First-principles data

According to r²SCAN, Ba2Sb2O5 [P2_1/c] has a calculated E_gap of 2.05 eV.
According to PBEsol+D3(BJ), In2GaAlO6 [R3] has a calculated E_gap of 2.13 eV.